Calculated properties

With r2SCAN, we obtain for Cs2Y2MgZnSe6 (space group Amm2) a calculated E_gap of 2.78 eV.

With PBEsol, we obtain for Cd2Zn5S7 (cadmium zinc sulfide) (space group R3m, #160) a static k value of 9.3.

Calculations on the Ce-Au-Cd compound CeAu2Cd (space group Fm-3m, #225) with rev-vdW-DF2 yield a magnetization M of 0.15 μB/atom.

With HSE06, we obtain for YRh3P (yttrium rhodium phosphide) (space group I4mm, #107) a N(E) within ~0.2 eV of E_F of 0.353 states/eV per atom, a Voigt–Reuss–Hill shear modulus of 45.12 GPa, a Hill-averaged Young's modulus of 124.8 GPa, an elastic stiffness c11 of 229.3 GPa, an elastic stiffness c12 of 121.9 GPa and an elastic stiffness c13 of 172.6 GPa.